Calculated properties

When the cubic AuMgCa4 (100) surface in F-43m, no. 216 (top layer a half layer of Ca, then Ca) is calculated with r2SCAN, the work function is 2.65 eV.
When the hexagonal Al9IrBa (10-10) surface in P63/mmc, no. 194 (top layer 2 Ba, then Al) is calculated with r2SCAN, the work function is 2.09 eV.
We ran r2SCAN on the tetragonal Cu2Pd3Co (001) surface in P4/mmm, no. 123 (top layer Pd, then Co) and found that its work function is 4.71 eV.
We ran r2SCAN on the tetragonal In2Pd4La (001) surface in I4/mmm, no. 139 (top layer LaPd4, then 2 In) and found that its work function is 3.93 eV.